DFT results

Calculations on NH2NH on Ru(10-15) with 2.2 TMM nm⁻² preadsorbed (1.35 nm² cell, tmm: trimethylenemethane) with rev-vdW-DF2 (remark: the layer rearranges into a lower form than its reference; the search may have missed a lower arrangement of the layer) yield a net adsorbate charge (Bader partitioning of the electron density) of -0.32 e, a ΔΦ (after minus before adsorption) of -0.48 eV and a highest harmonic wavenumber of the adsorbate of 3351 cm^-1. Calculations on MoCp2Cl2 adsorbed on Mo(110) precovered with 9.1 O per nm² (1.75 nm² cell) with rev-vdW-DF2 yield a net adsorbate charge (Bader partitioning of the electron density) of -0.02 e, a ΔΦ (after minus before adsorption) of -1.93 eV and a highest harmonic wavenumber of the adsorbate of 3188 cm^-1. With rev-vdW-DF2, we obtain for the HCO/Rh(100) adsorption system a net adsorbate charge (Bader partitioning of the electron density) of -0.51 e, a ΔWF on adsorption, 1.16 nm² per adsorbate of -0.11 eV and a highest harmonic wavenumber of the adsorbate of 2886 cm^-1. With rev-vdW-DF2, we obtain for HCOO adsorbed on the (211) face of iridium already covered with 1.6 cyclopentadienyl ligands per square nanometer (1.82 nm² cell) a net adsorbate charge (Bader partitioning of the electron density) of -0.56 e, a ΔΦ (after minus before adsorption) of -0.14 eV and a highest harmonic wavenumber of the adsorbate of 2962 cm^-1. Calculations on AlCl3 adsorbed on Al-terminated θ-CuAl2(001) precovered with 2.2 Me-amd per nm² (1.83 nm² cell, Me-amd: N,N'-dimethylacetamidinate) with rev-vdW-DF2 (remark: the layer has a lower arrangement that the search missed) yield a net adsorbate charge (Bader partitioning of the electron density) of -1.21 e, a ΔΦ (after minus before adsorption) of 0.84 eV and a highest harmonic wavenumber of the adsorbate of 430 cm^-1. With rev-vdW-DF2, we obtain for IrCl adsorbed on an IrSi(011) slab (axes b < a < c), Si-terminated and precovered with 2.5 Cl per nm² (1.57 nm² cell) a net adsorbate charge (Bader partitioning of the electron density) of -0.86 e, a ΔΦ (after minus before adsorption) of 0.11 eV and a highest harmonic wavenumber of the adsorbate of 356 cm^-1. With rev-vdW-DF2, we obtain for CH3C(C)C(CH)CH3* on Al/Ru-terminated RuAl(110) a net adsorbate charge (Bader partitioning of the electron density) of -1.39 e, a ΔWF on adsorption, 1.01 nm² per adsorbate of -0.61 eV and a highest harmonic wavenumber of the adsorbate of 3017 cm^-1. Calculations on SiH3CH3_ad on the Si termination of tetragonal MoSi2(112) already bearing I adatoms at an areal density of 5.6 nm⁻² (1.24 nm² cell) with rev-vdW-DF2 (remark: the surface itself rearranges; the search may have missed a lower arrangement of the layer) yield a net adsorbate charge (Bader partitioning of the electron density) of -0.03 e, a ΔΦ (after minus before adsorption) of -0.03 eV and a highest harmonic wavenumber of the adsorbate of 3021 cm^-1.